Calculated properties

## strontium metavanadate in C2/m, Li_Sr, Δμ at the growth limit of lowest defect ΔH_f
r2SCAN with HSE06 band edges results
remark: further charges may be stable; The perfect crystal gains by a distortion that a defect or a carrier set off in another calculation, so it is probably unstable at 0 K, and these numbers are for the undistorted form
formation energy with Fermi level in mid gap: 0.58 eV

## barium selenide in Pm-3m, (2 1 1) slab, BaSe termination above BaSe, from the bulk band edges
r2SCAN+rVV10 results
ionization potential: 4.2 eV
expt.: BaSe (cubic, Fm-3m): ionisation energy = 4.7 eV (298 K, photoelectric threshold)

## zinc oxide, Sn_Zn–Vac_Zn
hybrid DFT (HSE06) results
net spin moment (charge +2): 2 μB
net spin moment (charge +1): 1 μB
net spin moment (charge 0): 0 μB

## Ba3SrSb2O9 in P-1, W_Sb, Wyckoff site 2i, x = 0.31, y = 0.65, z = 0.34
hybrid DFT (HSE06) results
transition level above valence band (+1/0): 4.05 eV
transition level below conduction band (+1/0): 1.07 eV
transition level above valence band (0/-1): 4.06 eV
transition level below conduction band (0/-1): 1.07 eV

## Se2S in C2, Cl on S's site
hybrid DFT (HSE06) results
transition level above valence band (+1/0): 0.51 eV
transition level below conduction band (+1/0): 1.54 eV
transition level above valence band (0/-1): 1.33 eV
transition level below conduction band (0/-1): 0.72 eV

## AlTeSe4 in P2/m
r2SCAN+rVV10 results
layer thickness between outermost nuclei: 3.19 Å
layer spacing in the crystal: 6.21 Å
shortest contact between layers: 3.50 Å

## alpha-quartz SiO2 in P3221, Hf on Si's site next to a vacancy of Si
hybrid DFT (HSE06) results
remark: Hf_Si–v_Si(-4) can rearrange into a lower defect; Hf_Si–v_Si(-4) has rearranged away from the named sites; Hf_Si–v_Si(-4) may not be converged; Hf_Si–v_Si can rearrange into a lower defect; v_Si(-4) may not be converged
binding energy (positive if they attract) (Fermi level at the conduction band's bottom): 1.60 eV

## Sr3Al2SnSi in Immm, random-alloy phase
DFT (r2SCAN) results
formation energy: -0.5 eV/atom

## In2HfI4Cl2 in C2/m
r2SCAN+rVV10 results
energy above hull: 28 meV/atom
cohesive energy: 3.37 eV/atom
density: 5.24 g/cm³
formation energy with spin-orbit coupling: -1.089 eV/atom

## titanium dioxide-II in Pbcn, Ga_Ti
r2SCAN with HSE06 band edges results
emission width at 300 K (electron capture at charge 0): 0.64 eV

## Sc2Al in P63/mmc, (10-10) surface, ending in ScAl over 2 Sc
DFT (r2SCAN) results
work function: 3.7 eV

## CaZr2TeO8 in Cmmm, Sb_Te, Δμ at the growth limit of lowest defect ΔH_f
r2SCAN with HSE06 band edges results
remark: further charges may be stable
formation energy with Fermi level in mid gap: 0.69 eV